Calculated properties

Crystal & System & Functional & Remark & Energy relative to the polar Pca21 phase [meV per formula unit] \\
\hline
Fe-doped monoclinic Hf$_{0.5}$Zr$_{0.5}$O$_2$ (P21/c) with Fe on 6.25% of cation sites and charge-compensating vacancies on 1.56% of O sites & stress-free, one quasi-random Hf15Zr15Fe2O63 cell & r2SCAN+rVV10 & not checked against measurements & -41.4 \\
C-doped m-Hf$_{0.5}$Zr$_{0.5}$O$_2$ (P21/c), 12.5 cat% C & stress-free, one quasi-random Hf14Zr14C4O64 cell & DFT (PBEsol) & not checked against measurements & -46.0 \\
monoclinic ZrO$_2$ (P21/c) with compensating vacancies on 3.12% of the O sites and 12.5 cat.% La successively filling adjacent cation planes perpendicular to the b axis of the polar phase & stress-free, Zr28La4O62 cell & DFT (PBEsol) & not checked against measurements & -15.8 \\
Dy-doped Pbcn HfO$_2$ (6.25 cat.% Dy) with compensating O vacancies on 1.56% of O sites & stress-free, one quasi-random Hf30Dy2O63 cell & DFT (PBEsol) & not checked against measurements & 85.3 \\
lanthanum–yttrium co-doped tetragonal Hf$_{0.5}$Zr$_{0.5}$O$_2$ (P42/nmc), on 3.12% and 3.12% of cation sites respectively, with 1.56% of O sites vacant as compensation & stress-free, one quasi-random Hf15Zr15LaYO63 cell & r2SCAN meta-GGA & the same calculation in r2SCAN+rVV10 missed its lab check; the tetragonal cell is distorted, and is tetragonal only on average & 21.7 \\
antipolar Pbca phase of HfO$_2$ with La and Nb substituted on 12.5% and 12.5% of the cation sites, respectively & stress-free, one quasi-random Hf24La4Nb4O64 cell & r2SCAN+rVV10 & not checked against measurements & -6.0 \\